- InGa₅PAs₅ [P1, triclinic]: HSE06 computed band gap 1.22 eV
- La2Ni2Ga [P4/mbm]: mBEEF computed band gap 0.00 eV
- beta-NaFeO2-type ZnGeN₂, vanadium at the germanium position, substitution level 1/8: SCAN+rVV10 net spin moment of the cell 1 μB, largest spin moment on one atom 0.962 μB
- V4W3Mn [P4/mmm], (110) surface, 10.6 Å film: HSE06 work function 4.87 eV
- LaLuTa₂N₄O₂ [Fmm2, orthorhombic]: MS1 onset of strong absorption (10 per μm) 1.973 eV, reflectance at 589 nm 33.81 %, refractive index at 589 nm 3.662, extinction coefficient at 589 nm 0.628, refractive index at 193 nm 2.187, extinction coefficient at 193 nm 1.327
- SnZnCrSe4 [Imma], In substituting for Sn, 1 in 4: PBEsol density of states within about 0.4 eV of the Fermi level 0.256 states/eV per atom, spin polarisation near the Fermi level 13.58 %, net spin moment of the cell 10.34 μB, largest spin moment on one atom 2.691 μB
- InAl7P2As6 [Pm], Pb substituting for Al (site 6 of 7), 1 in 14: HSE06 computed widest gap near the Fermi level 0.696 eV, computed gap between filled and empty levels 0.000 eV
- (110) FePdAl₂ surface [P4/mmm, tetragonal], t_film = 4.1 Å: PBEsol work function 4.51 eV